First-principles data

| Compound | Symmetry | System | Method | Result |
|---|---|---|---|---|
| pinchite (Hg5O4Cl2) | - | - | DFT (r2SCAN) | electric field gradient (EFG) Vzz at oxygen nuclei -9.78 ×10²¹ V/m²; O quadrupolar asymmetry parameter ηQ 0.46; abs(CQ) for O 6.05 MHz; max. NQR freq. (O) 1.75 MHz; electric field gradient (EFG) Vzz at chlorine nuclei 2.45 ×10²¹ V/m²; Cl quadrupolar asymmetry parameter ηQ 0.63 |
| orthorhombic AgAu4Sb | Cmmm | 121Sb Mössbauer spectrum | DFT (r2SCAN) | Sb isomer shift relative to InSb -3.40 mm/s; Sb quadrupole coupling constant -0.48 mm/s; electric field gradient (EFG) Vzz at antimony nuclei 1.09 ×10²¹ V/m²; Sb quadrupolar asymmetry parameter ηQ 0.19 |